When B on Si's site next to interstitial Mn in diamond cubic Si (Fd-3m) (net spin 5 μB at charge +1 and 4 μB at charge 0) is calculated with DD-r²SCAN, the (+/0) donor level above the valence band is 0.68 eV and the (+/0) donor level below the conduction band is 0.47 eV.
We ran HISS on nitrogen at the oxygen position next to an oxygen monovacancy in sapphire (Al2O3) (net spin 0 μB at charge +3 and 1 μB at charge +2, in a metastable form at charge +2) (remark: it has rearranged away from the named sites; this method missed its lab check) and found that its (3+/2+) triple donor level above the valence band is 1.86 eV and its (3+/2+) triple donor level below the conduction band is 7.59 eV.
We ran DD-r²SCAN on beryllium at the gallium position next to a gallium monovacancy in wurtzite GaN (in its lowest form at each charge) (remark: the pair may not be bound; not checked against measurements) and found that its (2−/3−) triple acceptor level above the valence band is 2.51 eV, its pressure dependence of the (-2/-3) level above EV, d(ET − EV)/dP is 6 meV/GPa and its pressure coefficient of EC − ε(-2/-3) is 31 meV/GPa.
When interstitial Sn in amorphous SiBCN containing 8% H (mean over cells' lowest sites) is calculated with r²SCAN (remark: not checked against measurements; the glass is a bond-switching model; the guest binds to a flaw of the glass in some cells; a charge between them is left out, as it didn't stay on the guest), the (2+/0) transition level above the valence band is 0.46 eV.
We ran HSE06 on carbon at the boron position in hexagonal BN (net spin 0 μB at charge +1 and 1 μB at charge 0) and found that its (+/0) donor level above the valence band is 3.62 eV and its (+/0) donor level below the conduction band is 1.92 eV.
When copper at the aluminum position in ordered In0.25Al0.75P (P-43m) (an ordered alloy) is calculated with r²SCAN with HSE06 band edges + a polaron self-interaction correction (remark: less sure for a partly filled d or f shell; the host's gap may be too narrow; this method missed its lab check), the (−/2−) double acceptor level above the valence band is 1.47 eV and the (−/2−) double acceptor level below the conduction band is 0.94 eV.
We ran HISS on an oxygen monovacancy next to interstitial hydrogen in ordered Hf0.5Zr0.5O2 (Pc) (on the O site with 2 Hf + 2 Zr neighbours at a mean 2.19 Å, net spin 0 μB at charge -1 and 1 μB at charge -2, in a metastable form at charge -2) (remark: this method missed its lab check) and found that its (−/2−) double acceptor level above the valence band is 6.06 eV and its (−/2−) double acceptor level below the conduction band is 0.44 eV.
We ran G0W0@r²SCAN + r²SCAN+rVV10 relaxation energies on chlorine at the antimony position in ordered AlSb0.75As0.25 (P-43m) (an ordered alloy) (remark: spin-orbit coupling matters here, and is left out; not converged with the cell's size; not checked against measurements) and found that its (2+/0) transition level above the valence band is 0.74 eV.
We ran DD-r²SCAN on Ta on Hf's site next to interstitial H in monoclinic HfO2 (P21/c) (in its lowest form at each charge) (remark: not checked against measurements) and found that its (0/−) acceptor level above the valence band is 5.44 eV, its pressure dependence of the (0/-1) level above EV, d(ET − EV)/dP is 26 meV/GPa and its pressure coefficient of EC − ε(0/-1) is -18 meV/GPa.
When sulfur at the oxygen position in wurtzite ZnO (net spin 0 μB at charge +2 and 1 μB at charge +1) is calculated with HISS (remark: one charge is never the lowest (negative U); this method missed its lab check), the (2+/+) double donor level above the valence band is 0.73 eV and the (2+/+) double donor level below the conduction band is 2.73 eV.
We ran HSE06 on iridium at the silicon position in ZrSiO4 (I41/amd) (remark: spin-orbit coupling matters here, and is left out; less sure for a partly filled d or f shell; the host's gap may be too narrow) and found that its (3+/2+) triple donor level above the valence band is 0.31 eV, its (3+/2+) triple donor level below the conduction band is 6.15 eV, its (2+/+) double donor level above the valence band is 1.29 eV, its (2+/+) double donor level below the conduction band is 5.17 eV, its (+/0) donor level above the valence band is 2.19 eV and its (+/0) donor level below the conduction band is 4.27 eV.
We ran DD-RSH-CAM on Rh on Sr's site in cubic SrTiO3 (Pm-3m) (remark: less sure for a partly filled d or f shell) and found that its (3+/2+) triple donor level above the valence band is 0.38 eV, its (3+/2+) triple donor level below the conduction band is 3.88 eV, its (2+/+) double donor level above the valence band is 1.14 eV and its (2+/+) double donor level below the conduction band is 3.13 eV.
We ran r²SCAN+rVV10 on N on Te's site beside N on Te's site in the same plane in free-standing monolayer 2H-MoTe2 (remark: such values missed their lab check) and found that its (−/2−) double acceptor level above the valence band is 1.42 eV, its (−/2−) double acceptor level below the conduction band is -0.25 eV and its CTL (-1/-2) w.r.t. vacuum is -3.65 eV.
When F on As's site in InAl3As4 (P-43m) (an ordered alloy) is calculated with DD-RSH-CAM (remark: a charge may not be stable), the (0/2−) transition level above the valence band is 2.01 eV and the (0/2−) transition level below the conduction band is 0.25 eV.
We ran r²SCAN on tellurium at the arsenic position next to an arsenic monovacancy in cubic GaAs (net spin 0 μB at charge +2 and 1 μB at charge +1) (remark: one charge is never the lowest (negative U); this method missed its lab check) and found that its (2+/+) double donor level above the valence band is 0.39 eV and its (2+/+) double donor level below the conduction band is 0.57 eV.
When ruthenium interstitial embedded in the layer of an unsupported 2H-WS2 monolayer is calculated with r²SCAN+rVV10 (remark: the same atoms are lower as another defect; its charges may be different centres; such values missed their lab check), the (+/0) donor level above the valence band is 0.36 eV, the (+/0) donor level below the conduction band is 1.61 eV, the CTL (+1/0) w.r.t. vacuum is -5.59 eV, the (0/−) acceptor level above the valence band is 2.29 eV, the (0/−) acceptor level below the conduction band is -0.32 eV and the CTL (0/-1) w.r.t. vacuum is -3.66 eV.